- (101)-oriented alpha-cristobalite SiO2 with 4.9 Q3 Si-OH surface sites per nm², band of the O-H stretch of OH bonded to Si (mixed with the O-H stretch of weakly hydrogen-bonded OH bonded to Si; one mode per cell) at the reacting site after the step O-SiMe3* + AlMe3 → O-AlMe2* + SiMe4 (earlier: SiMe3(NMe2) binds at O-H and loses NMe2 as HNMe2), A_cell = 1.6 nm²: r2SCAN+rVV10 (remark: not checked against measurements; the product may have lower forms) out-of-plane IR intensity per cell 46 km/mol